Computed values

BaLaGaO4 [P212121], at 600 K | r²SCAN | median phonon MFP for thermal transport 12 nm | median heat-carrier speed 2.4 km s⁻¹ | median heat-carrier lifetime 4.0 ps